NaTaO3 (sodium tantalum oxide) (space group #161), (01-15) surface plane
functional: r2SCAN
surface energy: 1.28 J/m^2

LiBaGaP2(1 0 5) (space group #119)
functional: r2SCAN
remark: may be polar
surface energy: 0.69 J/m^2

U8NbMo2Tc(0 2 1) (space group #47)
functional: r2SCAN+rVV10
surface energy: 2.62 J/m^2

Mg4Se3S(0001) (space group #194)
functional: r2SCAN+rVV10
surface energy: 0.33 J/m^2

CdGaAlSiAs4(1 0 0) (space group #7)
functional: r2SCAN
surface energy: 0.62 J/m^2

MgSn3Ge4Te8(11-20) (space group #160)
functional: r2SCAN+rVV10
surface energy: 0.42 J/m^2

Cu2ZnSiSe3S (space group Cm), (010) surface
functional: r2SCAN
surface energy: 0.55 J/m^2

Lu2NiB3C3Bi (space group R3), (01-18) surface, no spin
functional: r2SCAN
surface energy: 1.35 J/m^2

HfNb3C4(01-12) (space group #164)
functional: r2SCAN
surface energy: 2.38 J/m^2

Sr2LuTaN4(1 2 1) (space group #13)
functional: r2SCAN
surface energy: 0.70 J/m^2

LiTaN2(10-17) (space group #166)
functional: r2SCAN+rVV10
surface energy: 1.30 J/m^2

NaAgIn2Se4(01-15) (space group #166)
functional: r2SCAN+rVV10
surface energy: 0.47 J/m^2